Calculated properties

At the ωB97M-V//ωB97X-D3(BJ) level, the gas-phase dissociation IrOCl⁺ → IrO + Cl⁺ (remark: not checked against measurements; a ground state's spin is unsure) shows a dissociation energy D_0 of 6.91 eV.
According to ωB97M-V//ωB97X-D3(BJ), the gas-phase dissociation SnF4(thf)⁻ (in loosely held pieces) → SnF4⁻ + THF (thf: tetrahydrofuran) (remark: not checked against measurements) has a dissociation energy D_0 of 0.36 eV.
According to ωB97M-V//ωB97X-D3(BJ), the gas-phase dissociation Sc(OH)3⁺ → Sc(OH)2 + OH⁺ (remark: not checked against measurements) has a dissociation energy D_0 of 8.31 eV.
At the ωB97M-V//ωB97X-D3(BJ) level, the gas-phase dissociation Y(MeCp)⁺ → Y + MeCp⁺ (remark: not checked against measurements; an atom's spin-orbit lowering may be too small; a ground state's spin is unsure) shows a dissociation energy D_0 of 6.50 eV.
According to ωB97M-V//ωB97X-D3(BJ), the gas-phase unimolecular decomposition of the MoF2Cl4 cation to MoFCl4 + F⁺ (remark: not checked against measurements) has a dissociation energy D_0 of 9.81 eV.
According to ωB97M-V//ωB97X-D3(BJ), the gas-phase dissociation MnCl2⁻ → MnCl⁻ + Cl (remark: not checked against measurements) has a dissociation energy D_0 of 4.68 eV.
At the ωB97M-V//ωB97X-D3(BJ) level, the gas-phase dissociation GaMe(OtBu)⁻ → GaMe + OtBu⁻ (remark: not checked against measurements) shows a dissociation energy D_0 of 1.99 eV.
At the ωB97M-V//ωB97X-D3(BJ) level, the gas-phase dissociation Zn(CH2SiMe3)Cl⁺ → Zn(CH2SiMe3)⁺ + Cl (remark: not checked against measurements) shows a dissociation energy D_0 of 2.45 eV.
According to ωB97M-V//ωB97X-D3(BJ), the Cl⁻ + In(PH3) dissociation channel of isolated InCl(PH3)⁻ (remark: not checked against measurements) has a dissociation energy D_0 of 1.33 eV.
According to ωB97M-V//ωB97X-D3(BJ), the gas-phase dissociation AlMe(OMe)⁺ → Al(OMe)⁺ + CH3 (remark: not checked against measurements) has a dissociation energy D_0 of 3.83 eV.
According to ωB97M-V//ωB97X-D3(BJ), the gas-phase dissociation SnCl2(thf)⁺ → SnCl(thf)⁺ + Cl (thf: tetrahydrofuran) (remark: not checked against measurements) has a dissociation energy D_0 of 1.49 eV.
At the ωB97M-V//ωB97X-D3(BJ) level, the gas-phase dissociation GaHEt2⁺ → GaEt2 + H⁺ (remark: not checked against measurements) shows a dissociation energy D_0 of 8.55 eV.
At the ωB97M-V//ωB97X-D3(BJ) level, the gas-phase dissociation GeCl3(NEtMe)⁻ → GeCl3⁻ + NEtMe (remark: not checked against measurements) shows a dissociation energy D_0 of 0.54 eV.
At the ωB97M-V//ωB97X-D3(BJ) level, the gas-phase dissociation TaEtCl2⁻ → TaCl2 + C2H5⁻ (remark: not checked against measurements; a ground state's spin is unsure) shows a dissociation energy D_0 of 4.28 eV.
According to ωB97M-V//ωB97X-D3(BJ), the H⁻ + VH3 dissociation channel of isolated VH4⁻ (remark: not checked against measurements) has a dissociation energy D_0 of 3.41 eV.
According to ωB97M-V//ωB97X-D3(BJ), the unimolecular decomposition SiHClI2⁻ → Cl + SiHI2⁻ in vacuum (remark: not checked against measurements) has a dissociation energy D_0 of 2.94 eV.
According to ωB97M-V//ωB97X-D3(BJ), the gas-phase dissociation PtCl2(CO)⁻ → PtCl(CO) + Cl⁻ (remark: not checked against measurements) has a dissociation energy D_0 of 1.99 eV.
According to ωB97M-V//ωB97X-D3(BJ), the gas-phase dissociation IrOCl3⁺ → IrOCl2⁺ + Cl (remark: not checked against measurements) has a dissociation energy D_0 of 1.70 eV.
According to ωB97M-V//ωB97X-D3(BJ), the gas-phase dissociation SnH3Me⁺ → SnH2Me⁺ + H (remark: not checked against measurements) has a dissociation energy D_0 of 0.82 eV.
At the ωB97M-V//ωB97X-D3(BJ) level, the gas-phase dissociation In(OAc)⁻ → In + OAc⁻ (remark: not checked against measurements) shows a dissociation energy D_0 of 1.38 eV.
At the ωB97M-V//ωB97X-D3(BJ) level, the Cl⁻ + SF dissociation channel of isolated SFCl⁻ (remark: not checked against measurements) shows a dissociation energy D_0 of 1.00 eV.
According to ωB97M-V//ωB97X-D3(BJ), the gas-phase dissociation PH(NHMe)2⁺ → P(NHMe)2⁺ + H (remark: not checked against measurements) has a dissociation energy D_0 of 1.08 eV.
According to ωB97M-V//ωB97X-D3(BJ), the reaction Rh(SiH3)(CO)3⁺(g) → Rh(SiH3)(CO)2⁺(g) + CO(g) (remark: not checked against measurements; far from the other functionals) has a dissociation energy D_0 of 0.91 eV.
At the ωB97M-V//ωB97X-D3(BJ) level, the gas-phase unimolecular decomposition of the SbH2(SH) cation to SbH(SH) + H⁺ (remark: not checked against measurements) shows a dissociation energy D_0 of 7.14 eV.
According to ωB97M-V//ωB97X-D3(BJ), the gas-phase unimolecular decomposition of the H2NCH2CH2NH2 cation to NH2CH2CH2NH + H⁺ (parent molecule: ethylenediamine) (remark: not checked against measurements) has a dissociation energy D_0 of 9.61 eV.
According to ωB97M-V//ωB97X-D3(BJ), the gas-phase dissociation Sn(iPr)(NMe2)3⁻ → Sn(NMe2)3 + iPr⁻ (remark: not checked against measurements) has a dissociation energy D_0 of 2.72 eV.
According to ωB97M-V//ωB97X-D3(BJ), the unimolecular decomposition TiCl3(OAc)⁻ → Cl + TiCl2(OAc)⁻ in vacuum (remark: not checked against measurements; far from the other functionals) has a dissociation energy D_0 of 4.44 eV.
According to ωB97M-V//ωB97X-D3(BJ), the gas-phase dissociation Ru(acac)3⁻ → Ru(acac)2 + acac⁻ (acac: acetylacetonato) (remark: not checked against measurements) has a dissociation energy D_0 of 2.16 eV.
According to ωB97M-V//ωB97X-D3(BJ), the F⁻ + RuH dissociation channel of isolated RuHF⁻ (remark: not checked against measurements) has a dissociation energy D_0 of 3.00 eV.
At the ωB97M-V//ωB97X-D3(BJ) level, the gas-phase dissociation Ta(tBu)Cl4⁻ → Ta(tBu)Cl3⁻ (rearranged) + Cl (remark: not checked against measurements) shows a dissociation energy D_0 of 4.49 eV.
At the ωB97M-V//ωB97X-D3(BJ) level, the dissociation of gaseous IrI(CO)⁻ into IrI⁻ and CO (remark: not checked against measurements; a ground state's spin is unsure) shows a dissociation energy D_0 of 3.59 eV.
According to ωB97M-V//ωB97X-D3(BJ), the gas-phase dissociation SiH2Me⁻ → SiHMe⁻ + H (remark: not checked against measurements) has a dissociation energy D_0 of 3.32 eV.